Calculated properties

As vacancy near the interface of pseudomorphic In0.5Ga0.5As on InP(001), z = 9.6 Å into In0.5Ga0.5As, with z = 0 at interface 2, site surrounded by 2 Ga and 2 In nearest neighbours
functional: DFT (r2SCAN)
remark: one site in one model; shallow levels aren't counted
charge state with the lowest formation energy at every Fermi level in the In0.5Ga0.5As gap: 1 e